{"formula": "trigonal As2CaLaZn2", "sg": "P-3m1", "xc": "PBEsol", "remark": "doubtful: the average over energy may be far from the value at the Fermi level itself, and can even change the other way", "density of states within about 0.2 eV of the Fermi energy [states/eV per atom]": 0.600}
{"formula": "orthorhombic ordered Hf0.25Ti0.75N", "sg": "Pmmm", "xc": "r2SCAN+SOC", "density of states within about 0.2 eV of the Fermi energy [states/eV per atom]": 0.383}
{"formula": "tetragonal MnRuZn4", "sg": "P4/mmm", "xc": "MN15-L", "remark": "doubtful", "density of states within about 0.2 eV of the Fermi energy [states/eV per atom]": 0.522, "spin polarisation near the Fermi level [%]": -2.21, "largest on-site spin moment [μB]": 3.985}
{"formula": "A15 AuNb3", "case": "under biaxial strain of +3% in the (111) plane", "xc": "HSE06", "density of states within about 0.2 eV of the Fermi energy [states/eV per atom]": 1.142, "E(ε) − E(0) [meV atom⁻¹]": 18.68, "average of the two in-plane principal stresses (tension taken as positive) [GPa]": 5.939}
{"formula": "tetragonal Al3Rh4Ti", "sg": "P4/mmm", "xc": "HSE06", "density of states within about 0.2 eV of the Fermi energy [states/eV per atom]": 0.344}
{"formula": "orthorhombic SiZn3", "sg": "Pmm2", "case": "in the Cu3Si lattice", "xc": "mBEEF", "density of states within about 0.2 eV of the Fermi energy [states/eV per atom]": 0.302, "average Fermi velocity [10⁵ m/s]": 11.27}
{"formula": "Sc2IrNi3", "sg": "R-3m", "xc": "optB88-vdW", "density of states within about 0.2 eV of the Fermi energy [states/eV per atom]": 0.945}
{"formula": "GaAlBi2", "sg": "R3m", "xc": "vdW-DF", "density of states within about 0.2 eV of the Fermi energy [states/eV per atom]": 0.076}
{"formula": "cubic CaGaSrZn", "sg": "F-43m", "xc": "LDA", "density of states within about 0.2 eV of the Fermi energy [states/eV per atom]": 0.660}
{"formula": "tetragonal AuBaSn3", "sg": "I4mm", "xc": "r2SCAN+rVV10", "density of states within about 0.2 eV of the Fermi energy [states/eV per atom]": 0.232}
{"formula": "SrPt5", "sg": "P6/mmm", "case": "+2.4% biaxial strain in the (10-10) plane, other dimensions held", "xc": "HSE06", "density of states within about 0.2 eV of the Fermi energy [states/eV per atom]": 0.509, "E(ε) − E(0) [meV atom⁻¹]": 26.25, "average of the two in-plane principal stresses (tension taken as positive) [GPa]": 8.807}
{"formula": "monoclinic Al2Ir", "sg": "C2/m", "xc": "OFR2", "density of states within about 0.2 eV of the Fermi energy [states/eV per atom]": 0.375}